Task: estimate the r2SCAN+rVV10 result for Mg2P2Se6 (space group R-3, #148) (at a temperature of 600 K).
Answer: single-grain lattice thermal conductivity κ_l (a axis, 100 nm grain) 2.4 W/mK, lattice thermal conductivity κ_L of an individual 100 nm crystallite along the b axis 2.4 W/mK and lattice thermal conductivity along the c axis within a single 100 nm grain 0.41 W/mK

Q: What does PBEsol + SOC give for Sn2LaLi (space group Cmcm, #63)?
A: The plasma energy ħω_p along a is 3.4 eV, the b-axis plasma energy is 1.7 eV and the plasma energy along the c axis is 3.4 eV.

Task: estimate the DFT-r2SCAN result for Mg3Ba2F10 (space group C2/m, #12).
Answer: electronic dielectric constant 2.24, ε_ion 7.48, refractive index (RI) 1.50, optical anisotropy Δn 0.012, below-bandgap Fresnel reflectance 0.039 and high-frequency polarizability α_∞ 13.8 Å³ per formula unit

Q: What does DFT-r2SCAN give for CdAg2O4 (space group I41/amd, #141)?
A: The Ag root mean square displacement (1D RMSD) at 0 K is 0.037 Å, the Cd root mean square displacement (1D RMSD) at 0 K is 0.043 Å and the O root mean square displacement (1D RMSD) at 0 K is 0.059 Å.

Q: What does r2SCAN+U and HSE06 give for NiZnF4 (space group Cmmm, #65)?
A: The highest polar LO phonon frequency is 535 cm^-1.

Task: estimate the r2SCAN+rVV10 result for ordered Bi2Te1.5S1.5 (space group R3m, #160) (at a temperature of 300 K).
Answer: percentage ratio of third-order to harmonic forces under classical thermal sampling 19, 4ph percentage of the scattering rate of heat-carrying modes 10 and coherences' conductivity κ_C as a percentage of total lattice thermal conductivity 12

Task: estimate the DFT-r2SCAN result for monoclinic hafnium molybdate (space group C2/c, #15).
Answer: percent expansion of the a axis for 1% volume expansion -0.03, percent change in lattice parameter b per 1% change in volume 0.73 and Δc/c (%) per 1% ΔV/V 0.33

Task: estimate the r2SCAN+U result for LaFe3(BO3)4 (space group R32) (at 600 K).
Answer: a-axis phonon thermal conductivity κ_ph 2.4 W/mK, κ_L along b 2.4 W/mK and lattice thermal conductivity κ_l in the c direction 2.0 W/mK